Ga₄As₃F₃ [Cm] was studied in DFT (r2SCAN), where its average electron effective mass equals 0.11 m_e. Within HSE12s, Nb₂Co₂GaBi [I4̄2d] is found to have an average electron effective mass of 0.80 m_e.